Simulation summary

| Crystal | Space group | System | Method | Remark | Atomic volume [Å^3/atom] |
|---|---|---|---|---|---|
| GeTiO4 | Cc | - | r²SCAN+D3(BJ)-ATM+SOC | - | 18.9 |
| PtAu | R-3m | - | GGA-PBEsol | - | 15.9 |
| Mn₂SnTe₄ | Cmmm, no. 65 | - | DFT-LDA | not the ground state | 25.5 |
| AuH₂Li | R3̄m, no. 166 | - | MACE-MPA-0 (machine-learned potential) | - | 11.2 |
| B₂InSb₄Sc | I4̄2m, no. 121 | - | r²SCAN | - | 24.7 |
| GeS₃SeZn₂ | Cm, no. 8 | - | PBEsol+D3 | - | 21.0 |
| CF₂N₂Sr₂ | P3̄m1, no. 164 | uniaxial [11̄00] strain of +1% | optPBE-vdW | - | 17.3 |
| CeFeGe₃ | I4mm, no. 107 | at 7.5 GPa | r²SCAN | - | 16.9 |